Simulation summary

Calculations on the (001) surface of MnP-type NiSi (Pnma) (5.5 Å film) with vdW-DF-cx (remark: doubtful: it includes the strain energy of another functional's geometry) yield a surface energy per unit area of 2.31 J/m2.
Calculations on the (110) surface plane of zinc blende cadmium monosulfide (12.4 Å film) with SCAN (remark: doubtful: it includes the strain energy of another functional's geometry) yield a surface energy per unit area of 0.47 J/m2.
With vdW-DF-C09, we obtain for the (11-20) surface plane of cobalt nickel silicide (CoNiSi4) (R-3m) (3.8 Å film) (remark: doubtful: it includes the strain energy of another functional's geometry) a surface energy per unit area of 1.92 J/m2.
Calculations on the (110) surface plane of scandium aluminum nitride (ScAlN2) (P4/mmm) (6.4 Å film) with DFT-PBEsol yield a surface energy per unit area of 1.21 J/m2.
With PET-OMat-S (machine-learned potential), we obtain for the (010) surface of Nb2WCN2 (Amm2) (13.3 Å film) a surface energy per unit area of 2.78 J/m2.
With PET-OMAD-S (machine-learned potential), we obtain for the (010) surface plane of CaCdZn intermetallic (Ima2) (4.0 Å film) a surface energy per unit area of 0.77 J/m2.
With EAM (force field), we obtain for the (100) surface plane of TiCuAl2 intermetallic (Imm2) (4.1 Å film) a surface energy per unit area of 1.42 J/m2.
With DFT-r2SCAN, we obtain for the (100) surface plane of Ag2S (disilver sulfide) (P4_32_12) (8.9 Å film) a surface energy per unit area of 0.34 J/m2.
With DFT-r2SCAN, we obtain for the (010) surface plane of CrAs (chromium monoarsenide) (Pnma) (7.2 Å film) (remark: doubtful: it includes the strain energy of another functional's geometry) a surface energy per unit area of 1.14 J/m2.
Calculations on the (11-20) surface plane of IrCuAl3 intermetallic (P3m1) (4.2 Å film) with SevenNet-l3i5 (machine-learned potential) yield a surface energy per unit area of 1.43 J/m2.
Calculations on the (110) surface plane of NiCu intermetallic (P4/nmm) (5.3 Å film) with DFT-PBEsol yield a surface energy per unit area of 2.27 J/m2.
With DFT-PBE, we obtain for the (11-20) surface plane of HgIn intermetallic (R-3m) (9.3 Å film) a surface energy per unit area of 0.25 J/m2.
With DFT-PBE, we obtain for the (010) surface plane of zirconium platinum silicide (ZrPtSi) (Pnma) (7.8 Å film) a surface energy per unit area of 2.25 J/m2.
With WC, we obtain for the (10-10) surface of NaSrAs (P-62m) (6.7 Å film) (remark: doubtful: it includes the strain energy of another functional's geometry) a surface energy per unit area of 0.82 J/m2.
With DFT-PBE, we obtain for the (100) surface plane of NbNiAl2 intermetallic (I-4m2) (9.4 Å film) (remark: doubtful: it includes the strain energy of another functional's geometry) a surface energy per unit area of 1.81 J/m2.
Calculations on the (100) surface plane of alpha-anhydrous cadmium sulfate (9.8 Å film) with DFT-PBEsol yield a surface energy per unit area of 0.39 J/m2.
With PBE+D3(BJ), we obtain for the (110) surface plane of rock salt potassium fluoride (3.8 Å film) (remark: doubtful: it includes the strain energy of another functional's geometry) a surface energy per unit area of 0.50 J/m2.
With PET-OMAD-S (machine-learned potential), we obtain for the (10-10) surface of CuAl3 (P-3m1) (4.8 Å film) a surface energy per unit area of 0.77 J/m2.
Calculations on the (110) surface plane of cubic aluminium nitride (F-43m) (4.7 Å film) with DFT (LDA) yield a surface energy per unit area of 2.71 J/m2.
With DFT (LDA), we obtain for the (11-20) surface of BaPtZnGa (R3m) (6.6 Å film) (remark: doubtful: it includes the strain energy of another functional's geometry) a surface energy per unit area of 1.11 J/m2.
With DFT-PBE, we obtain for the (010) surface plane of MoPt2-type VPt2 (7.6 Å film) (remark: doubtful: it includes the strain energy of another functional's geometry) a surface energy per unit area of 2.84 J/m2.
With DFT-PBE, we obtain for the (11-20) surface plane of CoAg intermetallic (R-3m) (8.0 Å film) (remark: doubtful: it includes the strain energy of another functional's geometry) a surface energy per unit area of 1.30 J/m2.
Calculations on the (0001) surface plane of Te (tellurium) (P3_121) (6.0 Å film) with DFT-r2SCAN yield a surface energy per unit area of 0.29 J/m2.
With PW91, we obtain for the (0001) surface plane of alpha-quartz beryllium difluoride (P3_121) (12.2 Å film) (remark: doubtful: it includes the strain energy of another functional's geometry) a surface energy per unit area of 0.83 J/m2.